At the ωB97X-D3(BJ) level, the gas-phase reaction MoBr4 + HI → MoBr3I + HBr shows a reaction entropy at 298 K and 1 bar of 9.2 J/(mol K) and a zero-point contribution to the reaction enthalpy of 1.4 kJ/mol.

According to ωB97X-D3(BJ), the gas-phase reaction Ni(CH2CHCH2)2 + HCl → Ni(CH2CHCH2)Cl + CH3CHCH2 has a reaction entropy at 298 K and 1 bar of 60.8 J/(mol K) and a zero-point contribution to the reaction enthalpy of 9.2 kJ/mol.

According to ωB97X-D3(BJ), the gas-phase reaction Al(CH3)2Cl + HI → Al(CH3)ClI + CH4 has a reaction entropy at 298 K and 1 bar of -2.1 J/(mol K) and a zero-point contribution to the reaction enthalpy of 13.1 kJ/mol.

According to ωB97X-D3(BJ), the gas-phase protolysis TaF5 + N2H4 → Ta(NH2NH)F4 + HF has a reaction entropy at 298 K and 1 bar of -25.7 J/(mol K) and a zero-point contribution to the reaction enthalpy of -5.7 kJ/mol.

According to ωB97X-D3(BJ), the gas-phase reaction MoOF4 + HI → MoOF3I + HF has a reaction entropy at 298 K and 1 bar of 9.7 J/(mol K) and a zero-point contribution to the reaction enthalpy of 5.5 kJ/mol.

At the ωB97X-D3(BJ) level, the gas-phase oxidative addition Ru(acac)2(CO) + H2 → RuH2(acac)2(CO) (acac: acetylacetonate) (remark: a species has a lower, rearranged form) shows a reaction entropy at 298 K and 1 bar of -119.3 J/(mol K) and a zero-point contribution to the reaction enthalpy of 16.7 kJ/mol.

At the ωB97X-D3(BJ) level, the gas-phase reaction Al(CH3)3 + cyclo[OSiH2OSiH2OSiH2OSiH2] → Al(OSiH2OSiH2OSiH2OSiH2CH3)(CH3)2 (second reactant: a molecular model of a siloxane ring of four Si; surface modeled: silica) (remark: the new group bends back onto the metal, which a surface may not allow) shows a reaction entropy at 298 K and 1 bar of -180.1 J/(mol K) and a zero-point contribution to the reaction enthalpy of 9.6 kJ/mol.

According to ωB97X-D3(BJ), the gas-phase protolysis NiCl2 + N2H4 → Ni(NH2NH)Cl + HCl (remark: a ground state's spin is unsure) has a reaction entropy at 298 K and 1 bar of 9.2 J/(mol K) and a zero-point contribution to the reaction enthalpy of -15.1 kJ/mol.

According to ωB97X-D3(BJ), the gas-phase ligand exchange PtF6 + Al(CH3)3 → Pt(CH3)F5 + Al(CH3)2F (remark: a species has a lower, rearranged form; a species is a high-lying triplet, not what would really form) has a reaction entropy at 298 K and 1 bar of 50.9 J/(mol K) and a zero-point contribution to the reaction enthalpy of 1.9 kJ/mol.

At the ωB97X-D3(BJ) level, the gas-phase oxidative addition Rh(Me-amd)(CO)2 + H2 → RhH2(Me-amd)(CO)2 (Me-amd: N,N'-dimethylacetamidinate) shows a reaction entropy at 298 K and 1 bar of -110.9 J/(mol K) and a zero-point contribution to the reaction enthalpy of 15.0 kJ/mol.

At the ωB97X-D3(BJ) level, the gas-phase reaction Ru(chd)(CO)2 + SiH3OH → RuH(OSiH3)(chd)(CO)2 (second reactant: a molecular model of a lone silanol, in its smallest model; surface modeled: silica; chd: 1,3-cyclohexadiene) (remark: the path may end in a higher isomer of the product) shows a reaction entropy at 298 K and 1 bar of -180.1 J/(mol K) and a zero-point contribution to the reaction enthalpy of 1.1 kJ/mol.

According to ωB97X-D3(BJ), the gas-phase reaction Hf(CH3)2Cp2 + HOSiH2OSiH2OH → Hf(OSiH2OSiH2OH)(CH3)2Cp + CpH (second reactant: a molecular model of a pair of neighbouring silanols; surface modeled: silica) (remark: the new group bends back onto the metal, which a surface may not allow) has a reaction entropy at 298 K and 1 bar of -7.5 J/(mol K) and a zero-point contribution to the reaction enthalpy of -4.4 kJ/mol.

At the ωB97X-D3(BJ) level, the gas-phase ligand-exchange reaction IrH(CO)4 + Al(CH3)3 → Ir(CH3)(CO)4 + AlH(CH3)2 shows a reaction entropy at 298 K and 1 bar of -0.9 J/(mol K) and a zero-point contribution to the reaction enthalpy of 0.5 kJ/mol.

At the ωB97X-D3(BJ) level, the gas-phase reaction Ru(C2H5)Cp(CO) + C6H5OH → RuH(OC6H5)(C2H5)Cp(CO) (second reactant: a molecular model of a phenolic hydroxyl; surface modeled: an oxidised carbon mask, or a resist) (remark: a species has a lower, rearranged form) shows a reaction entropy at 298 K and 1 bar of -186.2 J/(mol K) and a zero-point contribution to the reaction enthalpy of 2.1 kJ/mol.

According to ωB97X-D3(BJ), the gas-phase ligand exchange IrF6 + AlCl3 → IrClF5 + AlCl2F has a reaction entropy at 298 K and 1 bar of 24.5 J/(mol K) and a zero-point contribution to the reaction enthalpy of -0.9 kJ/mol.

At the ωB97X-D3(BJ) level, the gas-phase insertion MoOCl4 + SiCl2 → MoO(SiCl3)Cl3 shows a reaction entropy at 298 K and 1 bar of -170.1 J/(mol K) and a zero-point contribution to the reaction enthalpy of 6.4 kJ/mol.

According to ωB97X-D3(BJ), the gas-phase ligand-exchange reaction PtCl2(CO)2 + AlH(CH3)2 → PtHCl(CO)2 + Al(CH3)2Cl has a reaction entropy at 298 K and 1 bar of 13.8 J/(mol K) and a zero-point contribution to the reaction enthalpy of 5.3 kJ/mol.

According to ωB97X-D3(BJ), the gas-phase abstraction Rh(MeCp)(chd) + H → Rh(cyclo[C(CH2)CHCHCHCH])(chd) + H2 (chd: 1,3-cyclohexadiene) has a reaction entropy at 298 K and 1 bar of 18.2 J/(mol K) and a zero-point contribution to the reaction enthalpy of -10.0 kJ/mol.

According to ωB97X-D3(BJ), the gas-phase ligand-exchange reaction MoO2I2 + Zn(C2H5)2 → MoO2(C2H5)I + Zn(C2H5)I has a reaction entropy at 298 K and 1 bar of 6.4 J/(mol K) and a zero-point contribution to the reaction enthalpy of 0.6 kJ/mol.

According to ωB97X-D3(BJ), the gas-phase reaction WF6 + HI → WF5I + HF has a reaction entropy at 298 K and 1 bar of 12.3 J/(mol K) and a zero-point contribution to the reaction enthalpy of 5.1 kJ/mol.

According to ωB97X-D3(BJ), Rh(CH2CHCH2)3 + SiH2Cl2 → Rh(CH2CHCH2)2(SiHCl2) + CH3CHCH2 (silylation, gas phase) has a reaction entropy at 298 K and 1 bar of 19.3 J/(mol K) and a zero-point contribution to the reaction enthalpy of 3.0 kJ/mol.

According to ωB97X-D3(BJ), the gas-phase reaction of PtCl2(CO)2 with CH3CH(CH3)OH to form Pt(CH3CH(CH3)O)Cl(CO)2 by proton transfer and HCl elimination has a reaction entropy at 298 K and 1 bar of -30.8 J/(mol K) and a zero-point contribution to the reaction enthalpy of -10.6 kJ/mol.

At the ωB97X-D3(BJ) level, the gas-phase reaction CH3CH2OH + Si(OCH3)(OSiH3)3 → Si(OH)(OSiH3)3 + CH3CH2OCH3 (second reactant: a molecular model of a methoxy group; surface modeled: silica) shows a reaction entropy at 298 K and 1 bar of -2.4 J/(mol K) and a zero-point contribution to the reaction enthalpy of -0.8 kJ/mol.

According to ωB97X-D3(BJ), the gas-phase reaction MoH2Cp2 + Si(OH)(OSiH3)3 → MoH(OSi(OSiH3)3)Cp2 + H2 (second reactant: a molecular model of a lone silanol; surface modeled: silica) has a reaction entropy at 298 K and 1 bar of -100.0 J/(mol K) and a zero-point contribution to the reaction enthalpy of -13.4 kJ/mol.

At the ωB97X-D3(BJ) level, the gas-phase ligand exchange ZnCl2 + AlI3 → ZnClI + AlClI2 shows a reaction entropy at 298 K and 1 bar of 16.5 J/(mol K) and a zero-point contribution to the reaction enthalpy of 0.3 kJ/mol.

According to ωB97X-D3(BJ), the gas-phase reaction Al(CH3)3 + HI → Al(CH3)2I + CH4 has a reaction entropy at 298 K and 1 bar of -5.3 J/(mol K) and a zero-point contribution to the reaction enthalpy of 14.3 kJ/mol.

According to ωB97X-D3(BJ), the gas-phase insertion pathway from CoCl2 + SiH2 to Co(SiH2Cl)Cl (remark: the bond is only partly broken in the product) has a reaction entropy at 298 K and 1 bar of -131.5 J/(mol K) and a zero-point contribution to the reaction enthalpy of 14.3 kJ/mol.

At the ωB97X-D3(BJ) (ωB97X-V for some structures) level, the gas-phase reaction MoOF4 + Si(NH2)4 → MoO(NHSi(NH2)3)F3 + HF (second reactant: a molecular model of an amino group; surface modeled: silicon nitride) (remark: the new group bends back onto the metal, which a surface may not allow) shows a reaction entropy at 298 K and 1 bar of -21.6 J/(mol K) and a zero-point contribution to the reaction enthalpy of -5.9 kJ/mol.

According to ωB97X-D3(BJ), the gas-phase protolysis Si(CH3)3(N(CH3)2) + N2H4 → Si(CH3)2(N(CH3)2)(NHNH2) + CH4 has a reaction entropy at 298 K and 1 bar of -23.6 J/(mol K) and a zero-point contribution to the reaction enthalpy of -3.4 kJ/mol.

At the ωB97X-D3(BJ) level, the gas-phase ligand exchange ZrF4 + Zn(C2H5)2 → Zr(C2H5)F3 + Zn(C2H5)F shows a reaction entropy at 298 K and 1 bar of 21.8 J/(mol K) and a zero-point contribution to the reaction enthalpy of -2.1 kJ/mol.

According to ωB97X-D3(BJ) (ωB97X-V for some structures), the gas-phase reaction of Ru(C6H6) with H2O giving the oxidative-addition product RuH(C6H6)(OH) has a reaction entropy at 298 K and 1 bar of -151.0 J/(mol K) and a zero-point contribution to the reaction enthalpy of 7.2 kJ/mol.

At the ωB97X-D3(BJ) level, the gas-phase ligand exchange Rh(cod)Cp + Al(CH3)3 → Rh(CH3)(cod) + Al(CH3)2Cp (cod: 1,5-cyclooctadiene) shows a reaction entropy at 298 K and 1 bar of 21.2 J/(mol K) and a zero-point contribution to the reaction enthalpy of -0.8 kJ/mol.